DFT results

## thermal ALD of Ir on Ir(111) using Ir(Me-amd)(CO)2 and B2H6, doses: 10 Pa for 2 s then 100 Pa for 10 s, with 5 s purges, Me-amd: N,N'-dimethylacetamidinate
a mean-field microkinetic model on rev-vdW-DF2 (worse than guessing on published processes) results
remark: this model missed its lab check; the model has no sink for the precursor's carbon, so any that stays limits growth; saturation is unsure, as dense layers rebuild the surface; by-products leave only because the model's crowding weakens their binding; unlimited, CVD-like growth from an endless supply of gas, with solid B favoured
net Ir growth per cycle at 300 °C: 4.3 atoms/nm²